Calculations on Y2NbVO8 (I-4) with PET-OMat-S (machine-learned potential) (remark: doubtful: the cell and its end members may not have kept one structure) yield an energy of mixing from YNbO4 and YVO4 in the I41/a structure of 3.260 meV/atom.